Simulation summary

Crystal & Case & Method & Remark & Result \\
\hline
dehydroxylated α-quartz SiO2(0001) with siloxane bridges & etch step (*O)2SiF2 + HF(g) + H2O(g) → (*O)SiF3 + *OH + H2O(g) (HF breaking the Si-O back bond, with H2O as the proton's relay; once the site has reacted with 2 HF), 1.44 nm² surface cell & RPBE//r2SCAN+rVV10 & r2SCAN+rVV10 missed its lab check on barriers & ΔE‡ relative to the adsorbed reactants 0.66 eV; TS energy relative to isolated reactants 0.40 eV; reverse barrier from the adsorbed products 0.74 eV \\
amorphous Si3N4 surface with 4.3 F/nm² and 4.3 NH/nm² & etch step (*N)2(*NH)SiF + HCl(g) → (*N)(*NH)SiClF + *NH (HCl breaking the Si-N back bond (to *N)), reacting Si: initial d(Si-F) = 1.59 Å, d(Si-N) = 1.69, 1.80, 1.84 Å, 1.80 Å bond broken, 1.16 nm² supercell & HSE06-D3(BJ)//r2SCAN+rVV10 & r2SCAN+rVV10 missed its lab check on barriers; its edge-sharing tetrahedra may be unusually reactive; one patch of a glass that a learned potential made; one site of one small amorphous model; the surface is metastable, as it has a lower form & ΔE‡ relative to the adsorbed reactants 1.16 eV; TS energy relative to isolated reactants 0.74 eV \\
bare ZnS(110) (zinc-blende phase) & etch step *SH + *SH → *S + H2S(g) (H2S forming from SH and a neighbouring SH; once the site has reacted with 2 HBr), 1.22 nm² surface cell & r2SCAN+rVV10 & not checked against measurements; the initial surface may have a lower form & activation energy 1.17 eV; reverse barrier from the adsorbed products 1.12 eV \\
non-crystalline InGaZnO4 & reaction Ga-O + NH3 → Ga-NH2 + H-O of one molecule with one Ga-O bond, one representative site: d(Ga–O) = 1.84 Å, attacked Ga neighbors 4 O, leaving O neighbors 2 Ga + 1 Zn, ∠Ga–O–X = 115°, 122° from this bond & rev-vdW-DF2 on r2SCAN+rVV10 geometries & barely checked against measurements; a learned potential made the glass; other bonds change too; probably about 0.2 eV too low, to judge by coupled cluster on molecules; the search is unsure in glasses with a metal; includes the molecule's move from another atom, where it may react more easily; the attacked bond doesn't fully break & transition-state energy above the molecule's lowest state beside the bond 0.88 eV \\
hydrogen-passivated Ge(100)-2×1 surface with one hydrogen atom on each dimer atom & etch step F2(g) → 2 F (together on a further Ge), with the surface's Ge-Ge parted (the first reaction of F2 near the Ge-Ge dimer bond of (*Ge)2(*GeH)GeF), 1.28 nm² surface cell & r2SCAN+rVV10 & this method missed its lab check on barriers; another bond may react more easily; no saddle was found & energy barrier measured from the path's initial state 0.00 eV \\
bare α-Al2O3(0001) & ligand transfer O* + PCl3 → O-PCl2* + Cl*, which hands Cl to a top Al atom (originally bonded to 3 O), 1.37 nm² cell & r2SCAN+rVV10 & not checked against measurements; no saddle was found & activation barrier relative to the initial state 0.00 eV \\
Si0.5Ge0.5(100)-(2×1), with one F on each dimer atom & etch step F2(g) → F (on a further Ge) + F (on the site's own Ge), with none of the surface's bonds parted, though Si-Ge is stretched to 2.9 Å (the first reaction of F2 near the Ge-Si dimer bond of (*Ge)2(*SiF)GeF), 1.22 nm² cell & r2SCAN+rVV10 & this method missed its lab check on barriers; another bond may react more easily; no saddle was found; one random arrangement of the alloy & activation barrier relative to the initial state 0.00 eV \\
otherwise uncovered (110) surface of AlAs & reaction Ga(CH3)2* → GaCH3* + CH3* (decomposition of an adsorbed fragment; the group's CH3 moves to a surface Al atom that is three or more bonds from its site, and its Ga atom bonds to a surface As atom that is two bonds from its site) at two bonded surface atoms (Al-CH3 and As-Ga(CH3)2), 1.36 nm² surface cell & rev-vdW-DF2//r2SCAN+rVV10 & r2SCAN+rVV10 missed its lab check on barriers & activation energy 0.67 eV; Ea,rev 0.24 eV \\
amorphous Si36O75H6 cell representing SiO2 with one OH per six silicon atoms & reaction Si-O + CH3OH → Si-OCH3 + H-O of one molecule with one Si-O bond, at the bond giving the lowest saddle point located & r2SCAN+rVV10 & barely checked against measurements; the glass is a bond-switching model; probably about 0.2 eV too low, to judge by coupled cluster on molecules & transition-state energy above the molecule's lowest state beside the bond 0.76 eV \\
uncovered monoclinic ZrO2 (001) & etch step CHF3(g) → CF2 (near the surface, with no covalent bond to it) + F (on 2 Zr) + H (on 1 O) (CHF3 breaking its C-F bond), 1.07 nm² surface cell & HSE06-D3(BJ)//r2SCAN+rVV10 & not checked against measurements; other bonds change too; the surface is metastable, as it has a lower form & intrinsic barrier from the adsorbed state 0.86 eV; transition state energy with respect to the separated reactants 0.37 eV; reverse reaction barrier 0.62 eV; overall activation energy, taken as the largest climb from any state to a later one 0.86 eV \\
H-passivated Si(100)-(2×1), each dimer atom bonded to one H & reaction Si-H* + SbCl3 → Si-SbCl2* + HCl (ligand exchange on a hydrogen-ended surface), 1.18 nm² surface cell & rev-vdW-DF2//r2SCAN+rVV10 & not checked against measurements; a lower path may exist & forward reaction barrier from the adsorbed state 1.71 eV; ETS relative to separated reactants 1.32 eV; reverse barrier from the adsorbed products 1.33 eV; max(Ej − Ei) over all states i and later states j of the reaction path, including the desorbed state 1.71 eV \\
CdF2(111) facet & ligand transfer F* + AlCl(CH3)2 → Cl* + AlF(CH3)2, which hands Cl to a top Cd atom (originally bonded to 7 F), 1.50 nm² surface cell & ωB97M-V//r2SCAN+rVV10 & r2SCAN+rVV10 missed its lab check on barriers; no saddle was found & intrinsic barrier from the adsorbed state 0.98 eV \\
clean GaAs (110) facet & reaction Mg(C5H5)2(g) → MgC5H5* + C5H5* (dissociative adsorption; MgC5H5 goes to the Ga atom and C5H5 to the As atom) at two top atoms that face each other across a trough (bare Ga and bare As), 1.35 nm² surface cell & HSE06-D3(BJ)//r2SCAN+rVV10 & r2SCAN+rVV10 missed its lab check on barriers; a lower path may exist & barrier height with respect to an intermediate 2.54 eV; ETS relative to separated reactants 1.23 eV; Ea,rev 0.70 eV; overall reaction barrier, maximum energy rise from any state to a subsequent state 2.54 eV \\
fluorinated wurtzite ZnO(0001) at a bridging F density of 5.6 per square nanometre & etch step *ZnF2 + *O + HF(g) + HF(g) → *ZnF2-F + *O-H + HF(g), where F is shared with Zn and Zn (HF splitting its H-F bond over ZnF2 and O, with a second HF as the proton's relay), 1.08 nm² surface cell & RPBE//r2SCAN+rVV10 & not checked against measurements; a barrierless path may exist; a higher saddle may lie on the way; the polar slab has an unscreened field; the saddle covers only a later part of the step & ΔE‡ relative to the adsorbed reactants 0.58 eV; TS energy relative to isolated reactants -0.39 eV \\
LaF3(0001) & ligand transfer F* + Al(CH3)3 → CH3* + AlF(CH3)2, which hands CH3 to a top La atom (originally bonded to 9 F; already with 1 CH3 in place of as many F), 1.33 nm² cell & RPBE//r2SCAN+rVV10 & r2SCAN+rVV10 missed its lab check on barriers; a higher saddle may lie on the way; a lower path may exist & intrinsic barrier from the adsorbed state 1.56 eV; transition state energy with respect to the separated reactants 1.45 eV; reverse barrier from the adsorbed products 0.42 eV \\
clean InSb(110) & reaction H2S(g) → SH* + H* (dissociative adsorption; SH goes to the In atom and H to the Sb atom) at two bonded surface atoms (bare In and bare Sb), 1.80 nm² cell & HSE06-D3(BJ)//r2SCAN+rVV10 & r2SCAN+rVV10 missed its lab check on barriers & forward reaction barrier from the adsorbed state 1.17 eV; ETS relative to separated reactants 0.38 eV; Ea,rev 0.72 eV \\
InF3(01-12) facet & ligand transfer F* + SOCl2 → Cl* + SOFCl, which hands Cl to a top In atom (originally bonded to 6 F), 1.17 nm² surface cell & RPBE//r2SCAN+rVV10 & r2SCAN+rVV10 missed its lab check on barriers; the barrier may be largely the molecule's release from another site & intrinsic barrier from the adsorbed state 0.40 eV; transition state energy with respect to the separated reactants 0.64 eV; reverse barrier from the adsorbed products 0.34 eV; largest cumulative energy rise from any state to a later one on the reaction and desorption pathway 0.64 eV \\
H-terminated GaN(0001) apart from the reaction site & reaction SiH2Cl2(g) + NH2* → NH(SiH2Cl)* + HCl(g) (exchange with a surface group; the molecule's Si atom gives one of its own H atoms to the leaving group, and takes the surface's) at a surface Ga atom, 0.75 ML H coverage, H on an adjacent Ga, 1.05 nm² surface cell & rev-vdW-DF2//r2SCAN+rVV10 & not checked against measurements; a barrierless path may exist; a higher saddle may lie on the way; other bonds change too; the products lie above the transition state; the saddle covers only a later part of the step; the surface rearranged as it relaxed & activation barrier from the start of the path 1.56 eV; ETS relative to separated reactants -0.35 eV \\
Ta(110) with a terrace F coverage of 0.8 nm⁻² & etch step *TaF2 + *F → TaF3(g) (the Ta is an adatom, and takes F from the terrace), 1.23 nm² surface cell & r2SCAN+rVV10 & not checked against measurements & activation energy 1.02 eV; reverse activation energy from an intermediate 0.41 eV \\
silicon (amorphous, hydrogenated, 10 at.% H, cell formula H12Si108) & reaction Si-Si + H2S → Si-SH + H-Si of one molecule with one Si-Si bond, at one 2.45 Å bond picked for a low product, with the attacked Si bonded to 1 H and 3 Si, and the leaving Si to 4 Si at angles of 109°, 119° and 122° to the bond & rev-vdW-DF2 on r2SCAN+rVV10 geometries & barely checked against measurements; a learned potential made the glass; other bonds change too; probably about 0.2 eV too low, to judge by coupled cluster on molecules & transition-state energy above the molecule's lowest state beside the bond 1.59 eV \\
aminated monoclinic HfO2(001), with 3.8 bridging NH2 and 3.8 bridging OH per nm² & reaction N-H* + AlMe3 → N-AlMe2* + CH4 (first ligand exchange), 1.06 nm² cell & RPBE//r2SCAN+rVV10 & r2SCAN+rVV10 missed its lab check on barriers & barrier height ΔE‡ referenced to the adsorbed reactant state 0.98 eV; TS energy relative to isolated reactants 0.85 eV; reverse barrier from the adsorbed products 1.93 eV \\
amorphous Si28B6P4O75 (BPSG, 3 B : 2 P : 14 Si) & reaction Si-O + CH3OH → Si-OCH3 + H-O of one molecule with one Si-O bond, at the bond giving the lowest saddle point located & r2SCAN+rVV10 & barely checked against measurements; the glass is a bond-switching model; probably about 0.2 eV too low, to judge by coupled cluster on molecules; a higher saddle may lie on the way & transition-state energy above the molecule's lowest state beside the bond 0.64 eV \\
non-crystalline AlOF & ligand transfer F* + SiCl3(CH3) → Cl* + SiFCl2(CH3), which hands Cl to a top Al atom (originally bonded to 4 F and 2 O), 1.39 nm² surface cell & ωB97M-V//r2SCAN+rVV10 & r2SCAN+rVV10 missed its lab check on barriers; one site of one small amorphous model; the barrier may be largely the molecule's release from another site; the starting site has a lower form & intrinsic barrier from the adsorbed state 1.04 eV; transition state energy with respect to the separated reactants 0.36 eV; reverse barrier from the adsorbed products 1.42 eV; largest cumulative energy rise from any state to a later one on the reaction and desorption pathway 1.04 eV \\
TiN(111) with a full monolayer of NH in the next-layer N positions & reaction N-H* + Si2Cl6 → N-Si(SiCl3)Cl2* + HCl (first ligand exchange; SiCl3 = trichlorosilyl), 0.93 nm² surface cell & r2SCAN+rVV10 & this method missed its lab check on barriers; a lower path may exist & forward reaction barrier from the adsorbed state 1.38 eV; ETS relative to separated reactants 0.85 eV; reverse activation energy from an intermediate 0.96 eV; max(Ej − Ei) over all states i and later states j of the reaction path, including the desorbed state 1.38 eV \\
otherwise uncovered (110) surface of GaSb & reaction C(CH3)3* → H* + CH2C(CH3)2(g) (β-hydride elimination; the group's β H atom goes to a surface Sb atom that is bonded to its site) at two bonded surface atoms (Ga-C(CH3)3 and bare Sb), 1.58 nm² surface cell & HSE06-D3(BJ)//r2SCAN+rVV10 & not checked against measurements; a lower path may exist & activation barrier from the start of the path 1.90 eV; reverse barrier from the adsorbed products 0.52 eV \\
HfF4(100) with one added HfF4 unit & ligand transfer F* + Sn(acac)2 → acac* + SnF(acac), which hands acac to the added Hf atom (originally bonded to 6 F), 1.52 nm² cell & HSE06-D3(BJ)//r2SCAN+rVV10 & r2SCAN+rVV10 missed its lab check on barriers; a lower path may exist & intrinsic barrier from the adsorbed state 0.06 eV; transition state energy with respect to the separated reactants -1.57 eV; reverse barrier from the adsorbed products 0.96 eV \\
InP(100)-(2×2) with P–P dimers on top, one H per dimer & etch step *PH + HCl(g) → Cl (on 2 In) + *PH-H (HCl splitting its H-Cl bond), 1.39 nm² surface cell & RPBE//r2SCAN+rVV10 & not checked against measurements & intrinsic barrier from the adsorbed state 0.65 eV; transition state energy with respect to the separated reactants 0.61 eV; reverse reaction barrier 1.35 eV \\
MgF2(110) facet & ligand transfer F* + In(CH3)3 → CH3* + InF(CH3)2, which hands CH3 to a top Mg atom (originally bonded to 5 F), 1.58 nm² surface cell & RPBE//r2SCAN+rVV10 & r2SCAN+rVV10 missed its lab check on barriers; no saddle was found; the ligand ends on another atom & intrinsic barrier from the adsorbed state 1.37 eV \\
bixbyite In2O3(111) ALD starting surface with 3.4 bridging hydroxyls (OH) per nm² & reaction OH* + H2O2 → OOH* + H2O (surface group's replacement), 1.78 nm² surface cell & rev-vdW-DF2//r2SCAN+rVV10 & not checked against measurements; a higher saddle may lie on the way; the barrier may be largely the molecule's release from another site; the saddle may be that of another motion & forward reaction barrier from the adsorbed state 0.44 eV; ETS relative to separated reactants -0.88 eV; reverse activation energy from an intermediate 0.09 eV; max(Ej − Ei) over all states i and later states j of the reaction path, including the desorbed state 0.99 eV \\
H-terminated 4H-SiC(0001) (one H per surface Si atom) & etch step (*C)3Si• + HF(g) → (*C)3SiF + H(g) (the dangling bond taking F from HF), 0.98 nm² surface cell & r2SCAN+rVV10 & this method missed its lab check on barriers; a lower path may exist; on the hexagonally stacked one of this polytype's two terraces; semilocal DFT tends to lower or remove radicals' barriers & ΔE‡ relative to the adsorbed reactants 0.89 eV; TS energy relative to isolated reactants 0.68 eV; reverse barrier from the adsorbed products 1.25 eV \\
clean AlN(10-10) & reaction GeH4(g) → GeH3* + H* (dissociative adsorption; GeH3 goes to the Al atom and H to the N atom) at two top atoms that face each other across a trough (bare Al and bare N), 1.23 nm² cell & HSE06-D3(BJ)//r2SCAN+rVV10 & r2SCAN+rVV10 missed its lab check on barriers & forward reaction barrier from the adsorbed state 0.36 eV; ETS relative to separated reactants -0.33 eV; Ea,rev 1.84 eV \\
Al(111) clean surface & reaction F* + H* → HF (ligand's removal by adsorbed hydrogen; following HF → F* + H*), 1.10 nm² surface cell & RPBE//r2SCAN+rVV10 & not checked against measurements & activation energy 1.23 eV; reverse barrier from the adsorbed products 0.44 eV \\